At the r²SCAN level, the Ni6SbTe2(1 0 0) surface [I4mm] (7.5-Å-thick slab) shows a DOS within ~0.2 eV of EF of 0.849 states/eV per atom.